DFT results

When a C–As defect pair (C_i–As_C) in diamond (C) (charge -1, Cs symmetry, local vibrational mode: the 3rd highest of 5 found about its light atoms, mostly of atoms other than the defect's C) is calculated with DFT (r2SCAN) (remark: the defect has a further local mode, which wasn't calculated), the E_kin(atom)/E_kin(mode) for one C at 1.33 Å from the defect C is 0.31, the normalized kinetic energy distribution (KED) weight of the C atom contributing most to the mode out of 4 nearby is 0.15, the fraction of the mode's kinetic energy on a nearby C atom (2nd largest contribution among 4 such atoms) is 0.14, the E_kin(atom)/E_kin(mode) for one C at 1.38 Å from the defect C is 0.12, the normalised kinetic energy distribution (KED) weight of the C atom contributing 3rd most to the mode out of 4 nearby is 0.06 and the fraction of the mode's kinetic energy on a nearby C atom (4th largest contribution among 4 such atoms) is 0.04. We ran DFT (r2SCAN) on a vacancy–Si defect pair (v_As–Si_As) in cubic GaAs (charge +2, Cs symmetry, local vibrational mode: the 2nd highest of 3) and found that its proportion of the vibrational mode's kinetic energy localised on the silicon of the defect is 0.80, its higher of the kinetic energy distribution (KED) fractions for the 2 gallium atoms 2.36 Å from the defect's silicon is 0.10, its lower of the kinetic energy distribution (KED) fractions for the 2 gallium atoms 2.36 Å from the defect's silicon is 0.10 and its angle between ⟨110⟩ and the displacement of the defect Si atom is 0 degrees. When a vacancy–C defect pair (v_S–C_S) in 2H-WS2 (No. 194) (2H polytype, at the measured lattice, charge -1, Cs but nearly C3v symmetry, local vibrational mode: the 2nd highest of 3, mainly a stretch of W-C) is calculated with DFT (r2SCAN), the proportion of the vibrational mode's kinetic energy localised on the carbon of the defect is 0.96, the mode KE fraction on one W (1.96 Å from defect C) is 0.03 and the vibration angle of the defect's C atom with respect to the c-axis is 87 degrees. When a vacancy–N defect pair (v_P–N_P) in zinc-blende GaP (charge -1, C1 symmetry, local vibrational mode: the 3rd highest of 3) is calculated with DFT (r2SCAN), the proportion of the vibrational mode's kinetic energy localised on the nitrogen of the defect is 0.85 and the angle between ⟨111⟩ and the displacement of the defect N atom is 3 degrees. When a Si–Ge defect pair (Si_Y–Ge_Y) in cubic Y2O3 (charge 0, C1 symmetry, local vibrational mode: the 4th highest of 4, mainly a stretch of O-Si) is calculated with DFT (r2SCAN), the fraction of the mode's kinetic energy on an O atom 1.69 Å from the defect's Si (larger fraction of 2 such atoms) is 0.52, the proportion of the vibrational mode's kinetic energy localised on the silicon of the defect is 0.20, the fractional contribution to the kinetic energy of the mode from one oxygen atom located 1.65 Å from the defect silicon is 0.13, the proportion of the vibrational mode's kinetic energy carried by an O neighbour 1.69 Å away from the Si of the defect (lesser share of 2 such neighbours) is 0.07 and the fractional contribution to the kinetic energy of the mode from one oxygen atom located 1.68 Å from the defect silicon is 0.03. When Zr on Sc's site next to interstitial H in cubic Sc2O3 (Ia-3) (charge 0, C1 symmetry, local vibrational mode: the 3rd highest of 3) is calculated with DFT (r2SCAN), the proportion of the vibrational mode's kinetic energy localised on the hydrogen of the defect is 0.84, the fractional contribution to the kinetic energy of the mode from one oxygen atom located 2.45 Å from the defect hydrogen is 0.03, the fractional contribution to the kinetic energy of the mode from one oxygen atom located 2.31 Å from the defect hydrogen is 0.02, the fractional contribution to the kinetic energy of the mode from one oxygen atom located 2.30 Å from the defect hydrogen is 0.02, the fractional contribution to the kinetic energy of the mode from one oxygen atom located 2.29 Å from the defect hydrogen is 0.02 and the angle between ⟨111⟩ and the displacement of the defect H atom is 6 degrees. When As on Te's site next to P on Te's site in zinc-blende CdTe (F-43m) (charge +1, Cs symmetry, local vibrational mode: the 4th highest of 4, mostly of atoms other than the defect's P) is calculated with DFT (r2SCAN), the fractional contribution to the kinetic energy of the mode from one arsenic atom located 2.31 Å from the defect phosphorus is 0.69, the modal KE fraction (nearby Cd, higher value of 2) is 0.11, the normalised kinetic energy distribution (KED) weight of the Cd atom contributing less to the mode out of 2 nearby is 0.11 and the proportion of the vibrational mode's kinetic energy localised on the phosphorus of the defect is 0.02. We ran DFT (r2SCAN) on N on O's site next to Si on Al's site in rhombohedral LaAlO3 (R-3c) (charge 0, C1 symmetry, local vibrational mode: the only one, mainly a stretch of Si-N) and found that its proportion of the vibrational mode's kinetic energy localised on the nitrogen of the defect is 0.75, its proportion of the vibrational mode's kinetic energy localised on the silicon of the defect is 0.07 and its vibration angle of the defect's N atom with respect to the c-axis is 53 degrees. We ran DFT (r2SCAN) on an O–O defect pair (O_F–O_F) in CaF2 (No. 225) (charge 0, D2h symmetry, local vibrational mode: the highest of 3, mainly a stretch of O-O) and found that its mode kinetic energy fraction on the second of the defect's two O atoms is 0.50, its fraction of the mode's kinetic energy on one of the two O atoms of the defect is 0.50 and its vibration angle from a ⟨100⟩ direction for the other defect O atom is 1 degrees. When As-site C in zinc-blende AlAs (No. 216) (charge -1, Td symmetry, local vibrational mode: the 4th highest of 4, mostly of atoms other than the defect's C, 3-fold degenerate, in a phonon gap) is calculated with DFT (r2SCAN), the highest single-atom kinetic energy fraction of the mode among 4 Al neighbors at 2.03 Å from the defect C atom is 0.13, the kinetic energy distribution (KED) fraction for the 2nd most contributing of 4 Al atoms located 2.03 Å from the defect C is 0.13, the proportion of the vibrational mode's kinetic energy carried by an Al neighbour 2.03 Å away from the C of the defect (3rd greatest share of 4 such neighbours) is 0.13, the fraction of the mode's kinetic energy on one Al atom 2.03 Å from the defect C (4th largest among 4 such Al atoms) is 0.12, the proportion of the vibrational mode's kinetic energy localised on the carbon of the defect is 0.09 and the normalized kinetic energy distribution (KED) weight of the As atom contributing most to the mode out of 5 nearby is 0.03. When an O–B defect pair (O_N–B_Ga) in wurtzite GaN (No. 186) (charge +1, Cs symmetry, local vibrational mode: the 9th highest of 10, in a phonon gap) is calculated with DFT (r2SCAN), the fractional contribution to the kinetic energy of the mode from one nitrogen atom located 1.54 Å from the defect boron is 0.29, the proportion of the vibrational mode's kinetic energy localised on the boron of the defect is 0.21, the fraction of the mode's kinetic energy on an N atom 1.53 Å from the defect's B (larger fraction of 2 such atoms) is 0.16, the proportion of the vibrational mode's kinetic energy carried by an N neighbour 1.53 Å away from the B of the defect (lesser share of 2 such neighbours) is 0.16 and the vibration angle of the defect's B atom with respect to the c-axis is 55 degrees. When a B–B defect pair (B_Si–B_Si) in zinc-blende SiC (3C polytype, charge -1, Cs symmetry, local vibrational mode: the highest of 4, mostly of atoms other than the defect's B and B, in a phonon gap) is calculated with DFT (r2SCAN), the higher of the kinetic energy distribution (KED) fractions for the 2 carbon atoms 1.66 Å from the defect's boron is 0.34, the lower of the kinetic energy distribution (KED) fractions for the 2 carbon atoms 1.66 Å from the defect's boron is 0.30 and the fraction of the mode's kinetic energy on the defect B atom that is closer to its nearest C is 0.05. When a vacancy–P defect pair (v_W–P_Se) in 2H-WSe2 (No. 194) (2H polytype, at the measured lattice, charge -2, C1 but nearly Cs symmetry, local vibrational mode: the 2nd highest of 2) is calculated with DFT (r2SCAN) (remark: the ground state's spin is unsure; may depend on the cell's size and k-points; may lie within the host's longitudinal optical band), the proportion of the vibrational mode's kinetic energy localised on the phosphorus of the defect is 0.76, the mode KE fraction on one W (2.43 Å from defect P) is 0.10, the mode KE fraction on one W (2.44 Å from defect P) is 0.09, the mode KE fraction on one Se (2.31 Å from defect P) is 0.04 and the vibration angle of the defect's P atom with respect to the c-axis is 88 degrees. We ran DFT (r2SCAN) on a H–vacancy defect pair (H_i–v_Sb) in zinc-blende GaSb (No. 216) (charge 0, Cs symmetry, local vibrational mode: the 2nd highest of 3, a bend or wag of H across its bond to Ga) and found that its proportion of the vibrational mode's kinetic energy localised on the hydrogen of the defect is 0.98 and its angle between ⟨110⟩ and the displacement of the defect H atom is 10 degrees. When a H–Si defect pair (H_i–Si_B) in c-BN (charge 0, C3v symmetry, local vibrational mode: the highest of 2, mainly a stretch of Si-H) is calculated with DFT (r2SCAN), the proportion of the vibrational mode's kinetic energy localised on the hydrogen of the defect is 0.97 and the angle between ⟨111⟩ and the displacement of the defect H atom is 0 degrees. We ran DFT (r2SCAN) on a H–vacancy defect pair (H_i–v_S) in molybdenite (MoS2) (No. 194) (2H polytype, at the measured lattice, charge -1, C3v symmetry, local vibrational mode: the 2nd highest of 2, 2-fold degenerate) and found that its proportion of the vibrational mode's kinetic energy localised on the hydrogen of the defect is 0.97. When a Zn–N defect pair (Zn_In–N_O) in bixbyite In2O3 (charge +4, C1 symmetry, local vibrational mode: the 4th highest of 4 found about its light atoms, in a phonon gap) is calculated with DFT (r2SCAN) (remark: the defect has a further local mode, which wasn't calculated), the fraction of the mode's kinetic energy on an O atom 1.25 Å from the defect's N (larger fraction of 2 such atoms) is 0.27, the proportion of the vibrational mode's kinetic energy carried by an O neighbour 1.25 Å away from the N of the defect (lesser share of 2 such neighbours) is 0.19, the proportion of the vibrational mode's kinetic energy localised on the nitrogen of the defect is 0.12, the modal KE fraction (nearby O, higher value of 2) is 0.07 and the normalised kinetic energy distribution (KED) weight of the O atom contributing less to the mode out of 2 nearby is 0.06. We ran DFT (r2SCAN) on a F–Al defect pair (F_O–Al_La) in A-La2O3 (charge +1, at a 6-fold site of O, Cs symmetry, local vibrational mode: the 4th highest of 4, mainly a stretch of O-Al) and found that its proportion of the vibrational mode's kinetic energy localised on the aluminum of the defect is 0.31, its fractional contribution to the kinetic energy of the mode from one oxygen atom located 1.81 Å from the defect aluminum is 0.19, its highest single-atom kinetic energy fraction of the mode among 3 O neighbors at 1.80 Å from the defect Al atom is 0.13, its kinetic energy distribution (KED) fraction for the 2nd most contributing of 3 O atoms located 1.80 Å from the defect Al is 0.10, its proportion of the vibrational mode's kinetic energy carried by an O neighbour 1.80 Å away from the Al of the defect (3rd greatest share of 3 such neighbours) is 0.10 and its vibration angle of the defect's Al atom with respect to the c-axis is 2 degrees. When a Si–Mg defect pair (Si_Zn–Mg_Zn) in wurtzite ZnO (No. 186) (charge +2, Cs symmetry, local vibrational mode: the 8th highest of 9 found about its light atoms, in a phonon gap) is calculated with DFT (r2SCAN) (remark: further local modes may be missing), the proportion of the vibrational mode's kinetic energy localised on the magnesium of the defect is 0.38, the fractional contribution to the kinetic energy of the mode from one oxygen atom located 1.96 Å from the defect magnesium is 0.10, the kinetic energy fraction of the mode localized on a Zn atom near the defect is 0.08, the fraction of the mode's kinetic energy on an O atom 1.94 Å from the defect's Mg (larger fraction of 2 such atoms) is 0.04, the proportion of the vibrational mode's kinetic energy carried by an O neighbour 1.94 Å away from the Mg of the defect (lesser share of 2 such neighbours) is 0.03 and the fractional contribution to the kinetic energy of the mode from one oxygen atom located 1.66 Å from the defect silicon is 0.02. When a vacancy–Be defect pair (v_P–Be_In) in zinc-blende InP (No. 216) (charge 0, Cs symmetry, local vibrational mode: the 7th highest of 9, in a phonon gap) is calculated with DFT (r2SCAN), the proportion of the vibrational mode's kinetic energy localised on the beryllium of the defect is 0.25, the mode KE fraction on one P at 2.17 Å from defect Be (max. of 3 values) is 0.19, the fraction of the mode's kinetic energy on a P atom 2.17 Å from the defect's Be atom (2nd largest fraction among 3 such atoms) is 0.18, the fraction of the mode's kinetic energy on a P atom 2.17 Å from the defect's Be atom (3rd largest fraction among 3 such atoms) is 0.13 and the angle between ⟨111⟩ and the displacement of the defect Be atom is 2 degrees. We ran DFT (r2SCAN) on a N–C defect pair (N_O–C_N) in sinoite (Si2N2O) (charge +2, C1 symmetry, local vibrational mode: the highest of 2, mainly a stretch of N-C) and found that its proportion of the vibrational mode's kinetic energy localised on the carbon of the defect is 0.56, its proportion of the vibrational mode's kinetic energy localised on the nitrogen of the defect is 0.42 and its mode KE fraction on one Si (1.77 Å from defect N) is 0.02. We ran DFT (r2SCAN) on a N–C defect pair (N_O–C_O) in ZrHfO4 (No. 7) (polar orthorhombic phase, Hf and Zr in alternate (001) planes, charge +3, at a 4-fold site of O and a 3-fold site of O, C1 symmetry, local vibrational mode: the highest of 3, shared by the defect's C and N) (remark: the structure may be metastable in r2SCAN) and found that its proportion of the vibrational mode's kinetic energy localised on the carbon of the defect is 0.55 and its proportion of the vibrational mode's kinetic energy localised on the nitrogen of the defect is 0.45. When Al on Ge's site next to C on Ge's site in diamond-cubic Ge (Fd-3m) (at the measured lattice, charge -1, C3v symmetry, local vibrational mode: the 4th highest of 4) is calculated with DFT (r2SCAN), the proportion of the vibrational mode's kinetic energy localised on the aluminum of the defect is 0.56, the proportion of the vibrational mode's kinetic energy localised on the carbon of the defect is 0.08, the mode KE fraction on one Ge at 2.51 Å from defect Al (max. of 3 values) is 0.06, the fraction of the mode's kinetic energy on a Ge atom 2.51 Å from the defect's Al atom (2nd largest fraction among 3 such atoms) is 0.06, the fraction of the mode's kinetic energy on a Ge atom 2.51 Å from the defect's Al atom (3rd largest fraction among 3 such atoms) is 0.06 and the mode KE fraction on one Ge at 2.09 Å from defect C (max. of 3 values) is 0.03. We ran DFT (r2SCAN) on a H–Zr defect pair (H_i–Zr_Al) in wurtzite AlN (charge 0, Cs symmetry, local vibrational mode: the 3rd highest of 3) and found that its proportion of the vibrational mode's kinetic energy localised on the hydrogen of the defect is 0.94, its fractional contribution to the kinetic energy of the mode from one nitrogen atom located 2.25 Å from the defect hydrogen is 0.02 and its vibration angle of the defect's H atom with respect to the c-axis is 14 degrees.